orthorhombic AuRbS₂Zn (space group Cmme, orthorhombic), neutral Au on the S site, 30-atom supercell, elemental reference states by DFT (LDA) (remark: doubtful: it includes the strain energy of another functional's geometry) → energy of formation 3.8 eV
trigonal C₂TaV (space group P3, trigonal), neutral Ta vacancy (site 1 of 3), 36-atom supercell, elemental reference states by DFT-PBEsol → energy of formation 7.4 eV
monoclinic Cl₄F₂OsRb₂ (space group C2/m, monoclinic), neutral interstitial Rb, 36-atom supercell, elemental reference states by r2SCAN+D3(BJ)-ATM (remark: doubtful: it includes the strain energy of another functional's geometry) → energy of formation -1.0 eV
monoclinic In₂N₄ScY (space group P2/m, monoclinic), neutral Y on the Sc site, 32-atom supercell, elemental reference states by r2SCAN+D3(BJ) (remark: doubtful: it includes the strain energy of another functional's geometry) → energy of formation 0.1 eV
orthorhombic AlPdPt (space group Pnma, orthorhombic), neutral Pt on the Pd site, 24-atom supercell, elemental reference states by SCAN (remark: doubtful: it includes the strain energy of another functional's geometry) → energy of formation -0.1 eV
MnPd14Ga (space group P4/mmm), neutral Pd vacancy (site 4 of 5), 32-atom cell, from the pure elements by DFT-r2SCAN → energy of formation 1.1 eV
monoclinic Al₇Cu₅Zr (space group C2, monoclinic), neutral Al on the Cu site (next to 6 Al and 4 Cu), 26-atom supercell, elemental reference states by DFT-HSE06 (remark: doubtful: it includes the strain energy of another functional's geometry) → energy of formation 0.8 eV
trigonal AlNiRu₂Ti₂ (space group P3m1, trigonal), neutral Al vacancy, 36-atom supercell, elemental reference states by DFT-HSE06 (remark: doubtful: it includes the strain energy of another functional's geometry) → energy of formation 3.3 eV
In2Ga2PAs3 (space group Pm), neutral In vacancy (next to 3 As and 1 P), 32-atom cell, from the pure elements by DFT-PBEsol → energy of formation 3.1 eV
triclinic AsNb₅P₅Ta (space group P1, triclinic), neutral As on the Ta site, 48-atom supercell, elemental reference states by DFT-HSE06 → energy of formation 5.1 eV
tetragonal Ge₃Pt₄SiY₂ (space group P4̄m2, tetragonal), neutral Si on the Pt site (site 2 of 3), 30-atom supercell, elemental reference states by DFT-PBEsol → energy of formation 0.9 eV
rhombohedral AuCoO₂ (space group R3̄m, rhombohedral), neutral Co vacancy, 28-atom supercell, elemental reference states by r2SCAN+rVV10 → energy of formation 4.4 eV